compound & symmetry & case & method & remark & result \\
\hline
monoclinic HfO$_{2}$ & - & nearest-neighbor Ta$_\text{Hf}$–C$_\text{O}$ pair, charge -2, spin 1/2, on the O site with 4 Hf at a mean 2.20 Å, about C1 symmetry, nucleus: Hf with 7 O at 2.05 to 2.26 Å, 3.43 Å from the atom with the most spin & hybrid DFT (HSE06) & - & Voronoi spin population of the atom 0.010 electrons; d-projected spin magnetization within the atom's PAW sphere 0.009 electrons \\
baddeleyite (ZrO$_{2}$) & - & W$_\text{Zr}$ defect, charge +1, spin 1/2, about C1 symmetry, nucleus: Zr with 7 O at 2.04 to 2.27 Å, 3.33 Å from the atom with the most spin & r2SCAN on HSE06 geometries & - & Voronoi spin population of the atom 0.002 electrons \\
Si-I & - & nearest-neighbor In$_\text{Si}$–Au$_\text{Si}$ pair, charge +1, spin 1/2, about Cs symmetry, nucleus: Si with 4 Si at 2.35 to 2.36 Å, 3.73 Å from the atom with the most spin, mean of 2 alike & hybrid DFT (HSE06) & - & Voronoi spin population of the atom 0.028 electrons; PAW-sphere s spin population of the atom 0.002 electrons; p-projected spin magnetization within the atom's PAW sphere 0.012 electrons; d-projected spin magnetization within the atom's PAW sphere 0.001 electrons \\
cubic GaP & - & Cu$_\text{Ga}$ defect, charge 0, spin 1, about C3v symmetry, nucleus: Ga with 4 P at 2.34 to 2.37 Å, 3.9 Å from the atom with the most spin, mean of 3 alike & PBEsol on HSE06 geometries & sensitive to the k-mesh & Voronoi spin population of the atom 0.003 electrons \\
4H-SiC & P63mc & C on Si's site next to P on Si's site, 4H polytype, charge 0, spin 1/2, on the quasi-cubic site of Si and the quasi-cubic site of Si, about C1 symmetry, nucleus: Si with 4 C at 1.88 to 1.93 Å, 3.03 Å from the atom with the most spin & r2SCAN on HSE06 geometries & this charge is never the stable one & Voronoi spin population of the atom 0.016 electrons \\
wurtzite AlN & P63mc & Y on Al's site next to Zr on Al's site, charge -1, spin 1, about Cs symmetry, nucleus: Al with 4 N at 1.86 to 1.89 Å, 2.91 Å from the atom with the most spin, mean of 2 alike & hybrid DFT (HSE06) & sensitive to the k-mesh & Voronoi spin population of the atom 0.061 electrons; PAW-sphere s spin population of the atom 0.001 electrons; p-projected spin magnetization within the atom's PAW sphere 0.004 electrons; d-projected spin magnetization within the atom's PAW sphere 0.010 electrons \\
HfZrO4 & Pc & W on Hf's site next to a vacancy of Zr, polar orthorhombic phase, Hf and Zr in alternate (001) planes, charge -1, spin 1/2, about C1 symmetry, nucleus: Zr with 7 O at 2.04 to 2.31 Å, 3.22 Å from the atom with the most spin & DD-PBE0 on HSE06 geometries & this charge is never the stable one & Voronoi spin population of the atom -0.003 electrons \\
beta-Si$_{3}$N$_{4}$ & - & nearest-neighbor Hf$_\text{Si}$–B$_\text{Si}$ pair, charge 0, spin 1/2, about Cs symmetry, nucleus: Si with 4 N at 1.73 to 1.75 Å, 3.31 Å from the atom with the most spin, mean of 2 alike & hybrid DFT (HSE06) & - & Voronoi spin population of the atom 0.000 electrons; p-projected spin magnetization within the atom's PAW sphere -0.001 electrons; d-projected spin magnetization within the atom's PAW sphere 0.001 electrons \\
cubic Y2O3 & Ia-3 & Ca on Y's site next to N on O's site, charge +1, spin 1/2, on the Y site with 6 O at a mean 2.28 Å, about C1 symmetry, nucleus: Y with 6 O at 2.24 to 2.35 Å, 5.01 Å from the atom with the most spin & PBEsol on HSE06 geometries & - & Voronoi spin population of the atom 0.001 electrons \\
zinc-blende InP & #216 & In$_\text{P}$ defect, charge -1, spin 1/2, about Cs symmetry, nucleus: In with 3 P at 2.58 Å and 1 In at 2.63 Å, 2.63 Å from the atom with the most spin & PBEsol on HSE06 geometries & - & Voronoi spin population of the atom 0.006 electrons \\
HfSiO$_{4}$ & #141 & nearest-neighbor F$_\text{O}$–B$_\text{Si}$ pair, charge +1, spin 1/2, about Cs symmetry, nucleus: Hf with 8 O at 2.10 to 2.31 Å, 4.01 Å from the atom with the most spin & r2SCAN on HSE06 geometries & - & Voronoi spin population of the atom 0.002 electrons \\
MgO & Fm-3m & Ti on Mg's site, charge 0, spin 1, about C2h symmetry, nucleus: Ti with 6 O at 2.14 to 2.19 Å, part of the defect and with the most spin & hybrid DFT (HSE06) & - & Voronoi spin population of the atom 1.679 electrons; PAW-sphere s spin population of the atom 0.009 electrons; p-projected spin magnetization within the atom's PAW sphere 0.011 electrons; d-projected spin magnetization within the atom's PAW sphere 1.590 electrons \\
rutile SnO$_{2}$ & - & nearest-neighbor Zn$_\text{Sn}$–Ta$_\text{Sn}$ pair, charge 0, spin 1/2, about Cs symmetry, nucleus: Sn with 6 O at 2.00 to 2.17 Å, 2.17 Å from the atom with the most spin & r2SCAN on HSE06 geometries & - & Voronoi spin population of the atom -0.007 electrons \\
hexagonal La2O3 & P-3m1 & Al on La's site next to N on O's site, charge 0, spin 1/2, on the O site with 6 La at a mean 2.73 Å, about Cs symmetry, nucleus: La with 6 O at 2.38 to 2.75 Å and 1 N at 2.70 Å, 2.7 Å from the atom with the most spin, mean of 2 alike & DD-PBE0 on HSE06 geometries & this charge is never the stable one & Voronoi spin population of the atom -0.002 electrons \\
zinc-blende GaAs & - & nearest-neighbor Si$_\text{As}$–Ga$_\text{As}$ pair, charge 0, spin 1/2, about C1 symmetry, nucleus: Ga with 3 As at 2.42 to 2.49 Å and 1 Ga at 2.50 Å, 2.5 Å from the atom with the most spin & r2SCAN on HSE06 geometries & sensitive to the k-mesh & Voronoi spin population of the atom 0.092 electrons \\
quartz (SiO$_{2}$) & #154 & nearest-neighbor Cu$_\text{i}$–Hf$_\text{Si}$ pair, charge 0, spin 1/2, about C1 symmetry, nucleus: Si with 4 O at 1.59 to 1.62 Å, 4.72 Å from the atom with the most spin & r2SCAN on HSE06 geometries & this charge is never the stable one & Voronoi spin population of the atom 0.002 electrons \\